{"compound": "pair of neutral He and Mg atoms in vacuum", "system": "lowest state found, E(AB) − E(A) − E(B)", "method": "scalar-relativistic PBE0", "remark": "not checked against measurements", "E_int at R = 0.6 Å [eV]": 63.48, "E_int at R = 0.7 Å [eV]": 40.54, "E_int at R = 0.8 Å [eV]": 25.88, "E_int at R = 0.9 Å [eV]": 16.68, "E_int at R = 1 Å [eV]": 10.93, "E_int at R = 1.1 Å [eV]": 7.326}
{"compound": "pair of neutral Ga and Nb atoms in vacuum", "system": "lowest state found, E(AB) − E(A) − E(B)", "method": "scalar-relativistic ωB97M-V", "remark": "not checked against measurements", "E_int at R = 2.2 Å [eV]": -0.925, "E_int at R = 2.4 Å [eV]": -1.531}
{"compound": "pair of neutral H and Ar atoms in vacuum", "system": "lowest state found, E(AB) − E(A) − E(B)", "method": "scalar-relativistic PBE0", "remark": "not checked against measurements", "E_int at R = 0.25 Å [eV]": 313.6, "E_int at R = 0.3 Å [eV]": 224.5, "E_int at R = 0.35 Å [eV]": 165.1, "E_int at R = 0.4 Å [eV]": 122.9, "E_int at R = 0.45 Å [eV]": 92.10, "E_int at R = 0.5 Å [eV]": 69.36}
{"compound": "pair of neutral Sc and Ba atoms in vacuum", "system": "lowest state found, E(AB) − E(A) − E(B)", "method": "scalar-relativistic LDA", "remark": "not checked against measurements", "E_int at R = 2 Å [eV]": 2.556, "E_int at R = 2.2 Å [eV]": 0.417, "E_int at R = 2.4 Å [eV]": -0.555, "E_int at R = 2.6 Å [eV]": -0.987}
{"compound": "pair of neutral Ar and Br atoms in vacuum", "system": "lowest state found, E(AB) − E(A) − E(B)", "method": "scalar-relativistic LDA", "remark": "not checked against measurements", "E_int at R = 0.2 Å [eV]": 11532.6, "E_int at R = 0.25 Å [eV]": 7051.4, "E_int at R = 0.3 Å [eV]": 4582.9, "E_int at R = 0.35 Å [eV]": 3151.7, "E_int at R = 0.4 Å [eV]": 2270.9, "E_int at R = 0.45 Å [eV]": 1661.9}
{"compound": "pair of neutral K and Sn atoms in vacuum", "system": "lowest state found, E(AB) − E(A) − E(B)", "method": "scalar-relativistic LDA", "remark": "not checked against measurements", "E_int at R = 2 Å [eV]": 3.451, "E_int at R = 2.2 Å [eV]": 1.339, "E_int at R = 2.4 Å [eV]": -0.122, "E_int at R = 2.6 Å [eV]": -0.942, "E_int at R = 2.8 Å [eV]": -1.364}
{"compound": "pair of neutral Be and La atoms in vacuum", "system": "lowest state found, E(AB) − E(A) − E(B)", "method": "scalar-relativistic LDA", "remark": "not checked against measurements", "E_int at R = 0.4 Å [eV]": 895.7, "E_int at R = 0.45 Å [eV]": 665.4, "E_int at R = 0.5 Å [eV]": 500.8, "E_int at R = 0.6 Å [eV]": 291.1, "E_int at R = 0.7 Å [eV]": 176.8, "E_int at R = 0.8 Å [eV]": 113.0}
{"compound": "pair of neutral Y and Ta atoms in vacuum", "system": "lowest state found, E(AB) − E(A) − E(B)", "method": "scalar-relativistic CCSD(T)", "remark": "not checked against measurements", "E_int at R = 0.4 Å [eV]": 6598.1, "E_int at R = 0.45 Å [eV]": 4648.0, "E_int at R = 0.5 Å [eV]": 3298.4, "E_int at R = 0.6 Å [eV]": 1721.1, "E_int at R = 0.7 Å [eV]": 974.9, "E_int at R = 0.8 Å [eV]": 583.7}
{"compound": "pair of neutral Si and Cd atoms in vacuum", "system": "lowest state found, E(AB) − E(A) − E(B)", "method": "scalar-relativistic Hartree-Fock", "remark": "not checked against measurements", "E_int at R = 1.1 Å [eV]": 69.85, "E_int at R = 1.2 Å [eV]": 45.90, "E_int at R = 1.3 Å [eV]": 30.94, "E_int at R = 1.4 Å [eV]": 21.24, "E_int at R = 1.5 Å [eV]": 14.72, "E_int at R = 1.6 Å [eV]": 10.21}
{"compound": "an isolated pair of neutral Li and Mn atoms", "system": "lowest electronic state found, relative to the separate atoms", "method": "scalar-relativistic MP2", "remark": "not checked against measurements; less sure, as one determinant describes the pair poorly", "E_int at R = 1.3 Å [eV]": 6.126, "E_int at R = 1.4 Å [eV]": 5.803, "E_int at R = 1.5 Å [eV]": 4.548, "E_int at R = 1.6 Å [eV]": 3.527}
{"compound": "pair of neutral S and Tl atoms in vacuum", "system": "lowest state found, E(AB) − E(A) − E(B)", "method": "scalar-relativistic ωB97M-V", "remark": "not checked against measurements; lacks spin-orbit coupling, which matters here", "E_int at R = 1 Å [eV]": 147.2, "E_int at R = 1.1 Å [eV]": 94.63, "E_int at R = 1.2 Å [eV]": 61.52, "E_int at R = 1.3 Å [eV]": 39.87, "E_int at R = 1.4 Å [eV]": 25.34, "E_int at R = 1.5 Å [eV]": 15.48}
{"compound": "pair of neutral P and Pt atoms in vacuum", "system": "lowest state found, E(AB) − E(A) − E(B)", "method": "scalar-relativistic CCSD(T)", "remark": "not checked against measurements", "E_int at R = 0.5 Å [eV]": 1653.0, "E_int at R = 0.6 Å [eV]": 916.1, "E_int at R = 0.7 Å [eV]": 543.1, "E_int at R = 0.8 Å [eV]": 332.9, "E_int at R = 0.9 Å [eV]": 204.6}
{"compound": "pair of neutral Ge and Sn atoms in vacuum", "system": "lowest state found, E(AB) − E(A) − E(B)", "method": "scalar-relativistic r²SCAN", "remark": "not checked against measurements", "E_int at R = 0.3 Å [eV]": 9712.0, "E_int at R = 0.35 Å [eV]": 6535.2, "E_int at R = 0.4 Å [eV]": 4612.6, "E_int at R = 0.45 Å [eV]": 3270.3, "E_int at R = 0.5 Å [eV]": 2331.3, "E_int at R = 0.6 Å [eV]": 1282.7}
{"compound": "an isolated pair of neutral Sr and Y atoms", "system": "lowest electronic state found, relative to the separate atoms", "method": "scalar-relativistic PBE0", "remark": "not checked against measurements", "E_int at R = 1.3 Å [eV]": 65.59, "E_int at R = 1.4 Å [eV]": 45.48, "E_int at R = 1.5 Å [eV]": 31.62, "E_int at R = 1.6 Å [eV]": 22.00, "E_int at R = 1.8 Å [eV]": 10.72, "E_int at R = 2 Å [eV]": 5.376}
{"compound": "pair of neutral Cr and Ta atoms in vacuum", "system": "lowest state found, E(AB) − E(A) − E(B)", "method": "scalar-relativistic ωB97M-V", "remark": "not checked against measurements; lacks spin-orbit coupling, which matters here", "E_int at R = 1.6 Å [eV]": 3.035, "E_int at R = 1.8 Å [eV]": 0.211, "E_int at R = 2 Å [eV]": -0.469}
{"compound": "an isolated pair of neutral Si and Kr atoms", "system": "lowest electronic state found, relative to the separate atoms", "method": "scalar-relativistic ωB97M-V", "remark": "not checked against measurements", "E_int at R = 0.2 Å [eV]": 9514.9, "E_int at R = 0.25 Å [eV]": 5913.7, "E_int at R = 0.3 Å [eV]": 3844.8, "E_int at R = 0.35 Å [eV]": 2623.9, "E_int at R = 0.4 Å [eV]": 1874.0, "E_int at R = 0.45 Å [eV]": 1388.7}
{"compound": "pair of neutral P and Kr atoms in vacuum", "system": "lowest state found, E(AB) − E(A) − E(B)", "method": "scalar-relativistic PBE0", "remark": "not checked against measurements", "E_int at R = 1.1 Å [eV]": 76.86, "E_int at R = 1.2 Å [eV]": 51.72, "E_int at R = 1.3 Å [eV]": 34.63, "E_int at R = 1.4 Å [eV]": 23.19, "E_int at R = 1.5 Å [eV]": 15.61, "E_int at R = 1.6 Å [eV]": 10.61}
{"compound": "isolated neutral Ti–Ti diatomic system", "system": "lowest state found, E(AB) − E(A) − E(B)", "method": "scalar-relativistic r²SCAN", "remark": "not checked against measurements", "E_int at R = 0.2 Å [eV]": 9222.2, "E_int at R = 0.25 Å [eV]": 5770.0, "E_int at R = 0.3 Å [eV]": 3763.8, "E_int at R = 0.35 Å [eV]": 2530.2, "E_int at R = 0.4 Å [eV]": 1758.0, "E_int at R = 0.45 Å [eV]": 1265.9}
{"compound": "an isolated pair of neutral Mn and Mo atoms", "system": "lowest electronic state found, relative to the separate atoms", "method": "scalar-relativistic ωB97M-V", "remark": "not checked against measurements", "E_int at R = 2 Å [eV]": 0.569, "E_int at R = 2.2 Å [eV]": -0.038}
{"compound": "pair of neutral He and Te atoms in vacuum", "system": "lowest state found, E(AB) − E(A) − E(B)", "method": "scalar-relativistic CCSD(T)", "remark": "not checked against measurements", "E_int at R = 0.1 Å [eV]": 6964.1, "E_int at R = 0.125 Å [eV]": 4812.2, "E_int at R = 0.15 Å [eV]": 3514.5, "E_int at R = 0.2 Å [eV]": 2099.3, "E_int at R = 0.25 Å [eV]": 1355.2, "E_int at R = 0.3 Å [eV]": 905.9}
{"compound": "pair of neutral Rh and I atoms in vacuum", "system": "lowest state found, E(AB) − E(A) − E(B)", "method": "scalar-relativistic ωB97M-V", "remark": "not checked against measurements", "E_int at R = 1.4 Å [eV]": 45.34, "E_int at R = 1.5 Å [eV]": 28.17, "E_int at R = 1.6 Å [eV]": 17.03, "E_int at R = 1.8 Å [eV]": 5.028, "E_int at R = 2 Å [eV]": -0.031, "E_int at R = 2.2 Å [eV]": -2.079}
{"compound": "pair of neutral H and N atoms in vacuum", "system": "lowest state found, E(AB) − E(A) − E(B)", "method": "scalar-relativistic r²SCAN", "remark": "not checked against measurements", "E_int at R = 0.05 Å [eV]": 1540.0, "E_int at R = 0.07 Å [eV]": 1000.3, "E_int at R = 0.1 Å [eV]": 616.3, "E_int at R = 0.125 Å [eV]": 447.7, "E_int at R = 0.15 Å [eV]": 340.3, "E_int at R = 0.2 Å [eV]": 212.6}
{"compound": "pair of neutral K and Ag atoms in vacuum", "system": "lowest state found, E(AB) − E(A) − E(B)", "method": "scalar-relativistic Hartree-Fock", "remark": "not checked against measurements", "E_int at R = 0.25 Å [eV]": 9350.4, "E_int at R = 0.3 Å [eV]": 6250.9, "E_int at R = 0.35 Å [eV]": 4243.8, "E_int at R = 0.4 Å [eV]": 2967.0, "E_int at R = 0.45 Å [eV]": 2146.6, "E_int at R = 0.5 Å [eV]": 1592.9}
{"compound": "pair of neutral As and Nb atoms in vacuum", "system": "lowest state found, E(AB) − E(A) − E(B)", "method": "scalar-relativistic PBE0", "remark": "not checked against measurements", "E_int at R = 2.2 Å [eV]": -3.031}